Calculated properties

- tetragonal NiMnYGe2 (No. 119): PET-OMat-S (machine-learned potential) shear modulus (Hill average) 46.43 GPa, Young's modulus (Hill average) 119.2 GPa, elastic constant C11 142.6 GPa, elastic constant C12 55.98 GPa, elastic constant C13 69.78 GPa, elastic constant C33 151.1 GPa
- monoclinic PtSnO4 (No. 10): WC shear modulus (Hill average) 78.95 GPa, Young's modulus (Hill average) 206.5 GPa, Poisson's ratio (Hill average) 0.308, longitudinal speed of sound in a polycrystal 5.606 km/s, transverse speed of sound in a polycrystal 2.954 km/s
- tetragonal ordered MnFe2Si0.5Ge0.5 (No. 123): SevenNet-0 (machine-learned potential) shear modulus (Hill average) 65.46 GPa, Young's modulus (Hill average) 178.1 GPa, elastic constant C11 342.3 GPa, elastic constant C12 102.1 GPa, elastic constant C13 192.8 GPa, elastic constant C33 247.1 GPa
- orthorhombic ordered Cd0.2Mg0.8S0.6Te0.4 (No. 44): PET-OMAD-S (machine-learned potential) shear modulus (Hill average) 14.77 GPa, Young's modulus (Hill average) 40.04 GPa, Poisson's ratio (Hill average) 0.356, longitudinal speed of sound in a polycrystal 4.349 km/s, transverse speed of sound in a polycrystal 2.058 km/s, elastic Debye temperature 230.6 K
- CaFePdSi2 (I-4m2): PET-OMat-S (machine-learned potential) shear modulus (Hill average) 64.41 GPa, Young's modulus (Hill average) 160.4 GPa, elastic constant C11 181.2 GPa, elastic constant C12 59.18 GPa, elastic constant C13 71.45 GPa, elastic constant C33 179.1 GPa
- V2CrMn (P4/mmm): PET-OMat-S (machine-learned potential) shear modulus (Hill average) 86.68 GPa, Young's modulus (Hill average) 229.9 GPa, elastic constant C11 328.9 GPa, elastic constant C12 202.0 GPa, elastic constant C13 131.4 GPa, elastic constant C33 400.4 GPa
- Fe3Al3Si (R-3m): PET-OMat-S (machine-learned potential) shear modulus (Hill average) 101.1 GPa, Young's modulus (Hill average) 253.0 GPa, elastic constant C11 327.1 GPa, elastic constant C12 110.5 GPa, elastic constant C13 85.30 GPa, elastic constant C33 310.4 GPa
- tetragonal InCuBr4 (No. 82): PET-MAD-S 1.6 (machine-learned potential) shear modulus (Hill average) 5.88 GPa, Young's modulus (Hill average) 14.78 GPa, elastic constant C11 13.53 GPa, elastic constant C12 5.14 GPa, elastic constant C13 10.61 GPa, elastic constant C33 20.46 GPa
- tetragonal AgSrGe3 (No. 107): PET-OMAD-S (machine-learned potential) shear modulus (Hill average) 20.82 GPa, Young's modulus (Hill average) 56.27 GPa, elastic constant C11 82.04 GPa, elastic constant C12 58.41 GPa, elastic constant C13 48.89 GPa, elastic constant C33 90.94 GPa
- tetragonal RuU2C2 (No. 139): r2SCAN (remark: doubtful) shear modulus (Hill average) 41.99 GPa, Young's modulus (Hill average) 116.9 GPa, elastic constant C11 242.2 GPa, elastic constant C12 186.3 GPa, elastic constant C13 97.00 GPa, elastic constant C33 378.5 GPa
- rhombohedral BaP2HfO6 (No. 166), in the BaB2HfO6 lattice: r2SCAN (remark: doubtful: a control may not isolate what it is meant to, or may not be quite as described) shear modulus (Hill average) 42.26 GPa, Young's modulus (Hill average) 113.6 GPa
- rhombohedral La2S2Te (No. 160): rev-vdW-DF2 shear modulus (Hill average) 11.36 GPa, Young's modulus (Hill average) 30.30 GPa, elastic constant C11 70.72 GPa, elastic constant C12 26.29 GPa, elastic constant C13 22.72 GPa